Computed values

FeNi5 (space group Cmmm) was studied in r2SCAN with spin–orbit coupling, where its magnetocrystalline anisotropy K equals 0.16 MJ/m³ and its magnetic anisotropy field H_K equals 0.33 T. Within r2SCAN with spin–orbit coupling, YFeSbO6 (space group P312) is found to have a m_L(Fe) with the spin axis along [1 0 −0.83] of 0.000 Bohr magnetons and an orbital moment μ_L of Fe with magnetisation parallel to [304] of 0.015 Bohr magnetons.